Simulation summary

We ran HSE06 on Au on C's site in C (space group Fd-3m) (neutral, 3 unpaired electrons) (remark: from a small supercell, whose images affect the defect strongly) and found that its direction-independent on-site spring constant k of gold is 42.6 eV/Å². When an Au atom occupying a Si lattice site (Au_{Si}) in 3C-silicon carbide (space group F4̄3m) (uncharged, 3 unpaired e⁻) is calculated with HSE06 (remark: from a small supercell, whose images affect the defect strongly), the direction-independent on-site spring constant k of gold is 13.2 eV/Å². We ran HSE06 on an Au atom occupying an In lattice site (Au_{In}) in indium gallium zinc oxide (space group R3m) (ordered structure, +2 charge state) (remark: its small supercell probably lowers the symmetry) and found that its smallest eigenvalue of the on-site force-constant matrix of Au is 40.0 eV/Å², its on-site IFC of Au (intermediate axis) is 50.0 eV/Å² and its on-site IFC of Au (stiffest axis) is 50.1 eV/Å². When Au on Mg's site in MgO (space group Fm-3m) (charge +1, 2 unpaired electrons) is calculated with PBEsol, the direction-independent on-site spring constant k of gold is 20.7 eV/Å². We ran PBEsol on an Au atom occupying a Ga lattice site (Au_{Ga}) in gallium nitride (+1 charge state with 3 unpaired e⁻) (remark: from a small supercell, whose images affect the defect strongly) and found that its smallest eigenvalue of the on-site force-constant matrix of Au is 8.9 eV/Å², its on-site IFC of Au (intermediate axis) is 8.9 eV/Å² and its on-site IFC of Au (stiffest axis) is 9.8 eV/Å². We ran HSE06 on an Au atom occupying a Sn lattice site (Au_{Sn}) in rutile tin dioxide (space group P4₂/mnm) (q = +1) and found that its smallest eigenvalue of the on-site force-constant matrix of Au is 41.8 eV/Å², its on-site IFC of Au (intermediate axis) is 44.4 eV/Å² and its on-site IFC of Au (stiffest axis) is 56.6 eV/Å².